We ran r²SCAN on Mg2Ir [I4/mcm] and found that its L* is 71, its redness (a*) is 3, its CIE 1976 b* coordinate is 6 and its C* (CIELAB color) is 6. When La₂PdGa₇ [P-4m2] is calculated with r²SCAN, the L* is 83, the redness (a*) is 1, the CIE 1976 b* coordinate is 3 and the C* (CIELAB color) is 3. When Nb₃Ga₂ [P4/mbm] is calculated with r²SCAN, the L* is 76, the redness (a*) is 1, the CIE 1976 b* coordinate is 1 and the C* (CIELAB color) is 1. When MgNiCuGa [F-43m] is calculated with r²SCAN, the L* is 67, the redness (a*) is 9, the CIE 1976 b* coordinate is -20 and the C* (CIELAB color) is 22.